HSE06 on r²SCAN geometries run on reduced-density amorphous InGaZnO₄ (ρ = 5.24 g cm⁻³), hydroxyl's H at an O vacancy holding two H (charge +2) (remark: such values missed their lab check, which had only other elements; a learned potential made the glass; some sites include a lasting rearrangement of the glass) finished: mean magnitude of the ²H quadrupolar coupling constant C_Q over 8 sites = 0.264 MHz, minimum magnitude of the ²H quadrupolar coupling constant C_Q over 8 sites = 0.181 MHz, upper end of the range of ²H C_Q magnitudes at 8 sites = 0.312 MHz, ²H NQCC (C_Q) magnitude scatter (1σ, N = 8 sites) = 0.046 MHz
LAK on r²SCAN geometries run on amorphous oxide with a metal composition of In:Ga:Zn = 3:1:1, hydroxyl's H at an O vacancy holding two H (charge +2) (remark: such values missed their lab check, which had only other elements; a learned potential made the glass) finished: mean magnitude of the ²H quadrupolar coupling constant C_Q over 4 sites = 0.237 MHz, minimum magnitude of the ²H quadrupolar coupling constant C_Q over 4 sites = 0.202 MHz, upper end of the range of ²H C_Q magnitudes at 4 sites = 0.276 MHz, ²H NQCC (C_Q) magnitude scatter (1σ, N = 4 sites) = 0.037 MHz